DFT results

Within r2SCAN-D4//ωB97X-D3(BJ), the gas-phase metathesis Ni(C3H5)(C5H5) + AlH(CH₃)₂ → NiH(C5H5) + Al(CH₂CHCH₂)(CH₃)₂ (remark: not checked against measurements) is found to have a ΔH_r(T = 298 K) of 114.0 kJ mol⁻¹.
Within ωB97M-V//ωB97X-D3(BJ), gas-phase abstraction from SiCl₄ by SiH₃ to form SiCl₃ and SiH₃Cl is found to have a ΔH_r(T = 298 K) of 2.6 kJ mol⁻¹, a ΔG_r at 1 bar and 100 °C of -5.8 kJ mol⁻¹, a ΔG_r at 1 bar and 200 °C of -7.8 kJ mol⁻¹, a ΔG_r at 1 bar and 300 °C of -9.8 kJ mol⁻¹ and a ΔG_r at 1 bar and 400 °C of -11.8 kJ mol⁻¹.
Within ωB97M(2)//PBE0-D3(BJ), the gas-phase reaction W(NEt2)6 + NH3 → W(NH2)(NEt2)5 + HNEt2 (remark: not checked against measurements) is found to have a 298 K reaction enthalpy of -13.2 kJ mol⁻¹.
Within PBE0-D3(BJ), the gas-phase reaction AlH(CH3)Cl → Al(CH3) + HCl (remark: the same calculation in ωB97M-V missed its lab check) is found to have a ΔH_r(T = 298 K) of 273.0 kJ mol⁻¹ and an entropy change on reaction at a temperature of 298 K and a pressure of 1 bar of 115 J/(mol K).